DFT results

Crystal & Space group & Case & measured & Functional & Remark & Result \\
\hline
Ti5Ga2C3 & R-3m & - & - & r²SCAN & - & shear strain at the peak stress 12 %; ideal shear strength of the (001) planes along a 10.05 GPa \\
CrVS$_{3}$ & P$\bar{1}$ & - & - & r²SCAN & - & bulk modulus 71 GPa \\
Ti$_{6}$PtSb & Pm$\bar{3}$ & - & - & r²SCAN & - & calculated band gap 0.00 eV \\
Fe$_{3}$H$_{9}$S$_{2}$O$_{15}$ & P1 & - & - & the RPA on the spins' coupling (on r2SCAN+U's orbitals) & - & lead of parallel spins by the RPA -64 meV per magnetic atom; coupling across one anion by the RPA -24.0 meV \\
La$_{8}$CoNi$_{2}$ & C2/m & - & - & r²SCAN & - & density 6.28 g/cm³; cohesive energy 4.24 eV/atom \\
Si$_{2}$C$_{6}$H$_{18}$S(101) surface & C2/c & - & - & r²SCAN & - & surface energy 0.02 J/m² \\
Al$_{5}$O$_{6}$(BO$_{3}$) & Cmc2$_{1}$ & - & - & HSE06 & - & calculated least direct gap 6.82 eV \\
Ag$_{3}$P$_{11}$ & Cm & - & - & r²SCAN & - & net moment 0.00 μB per atom \\
Be$_{4}$SbO$_{7}$ & F$\bar{4}$3m & - & - & r²SCAN & - & volume 9.3 Å³ per atom \\
19H-SiC(10$\bar{1}$0) surface & - & - & SiC (phase not stated): mean surface energy 2.8 J/m² (ceramic) & r²SCAN & may be polar & surface energy 3.47 J/m² \\
AcGaO$_{3}$ & Pm$\bar{3}$m & - & - & r²SCAN & - & density 9.33 g/cm³; energy above competing phases -43 meV/atom; cohesive energy 5.94 eV/atom \\
ZrVO$_{4}$ & P2/c & double counting: following, bands: r2scan, kelvin: 1200 & - & r2SCAN+DMFT at 1200 K, paramagnetic & - & paramagnet's largest lasting local moment along one axis by DMFT 0.98 μB; largest instantaneous local moment along one axis by DMFT 1.52 μB \\
Mn$_2$YSi$_2$ & I4/mmm & - & - & r²SCAN & - & shear modulus 90 GPa; Young's modulus 219 GPa \\
C15 ScAl$_{2}$ & Fd$\bar{3}$m & - & - & r²SCAN & - & shear modulus 80 GPa; Young's modulus 187 GPa \\
Mn$_{5}$O$_{8}$ & C2/m & - & - & HSE06 & - & energy of formation -1.81 eV per atom \\
ikunolite (Bi$_{4}$S$_{3}$) & - & - & - & r2SCAN+rVV10 & - & bulk modulus 37 GPa \\